DFT results

Formula  Symmetry  Case  Method  Remark  E_surf [J/m^2]
stannic oxide(0001) surface  P3_221  film thickness 10.4 Å  GGA-PBE  -  0.64
ordered Ga0.8Al0.2Sb(11-20) surface  R3m  film thickness 8.8 Å  GGA-PBEsol  doubtful: it includes the strain energy of another functional's geometry  0.53
MnFeCo  I4mm  (100) surface, 4.2 Å film  PET-OMat-S (machine-learned potential)  -  2.50
RbNaTiF6(110) surface  F-43m  film thickness 6.0 Å  GGA-PBE  -  0.25
In2PSb  R3m  (11-20) surface, 6.6 Å film  PW91  -  0.45
InGa2Al2As5(11-20) surface  R3m  film thickness 4.0 Å  DFT-LDA  -  0.65
aluminium tantalate(001) surface  P2/c  film thickness 4.9 Å  MACE-MPA-0+D3(BJ) (machine-learned potential)  -  1.42
AuAgIn  F-43m  (110) surface, 4.5 Å film  GGA-PBEsol  -  0.79
ordered NiSi0.5Ge0.5(010) surface  Pmc2_1  film thickness 5.6 Å  MACE-MPA-0 (machine-learned potential)  -  1.85
γ-caesium lead iodide(010) surface  Pnma  film thickness 4.9 Å  WC  doubtful: it includes the strain energy of another functional's geometry  0.15
VWSi4(100) surface  C2/m  film thickness 3.9 Å  GGA-PBE  -  2.21
HgMg3S3Se  P3m1  (11-20) surface, 8.3 Å film  PET-OMAD-S (machine-learned potential)  -  0.44
ordered Sc0.6In0.4N(100) surface  C2/m  film thickness 9.2 Å  WC  doubtful: it includes the strain energy of another functional's geometry  2.53
aluminum arsenide(110) surface  -  film thickness 8.1 Å  r2SCAN meta-GGA  doubtful: it includes the strain energy of another functional's geometry  0.85
Mg2SnZnO4(110) surface  I4mm  film thickness 10.9 Å  GGA-PBEsol  -  0.28
AlCu(100) surface  C2/m  film thickness 17.3 Å  PET-OMat-S (machine-learned potential)  -  0.77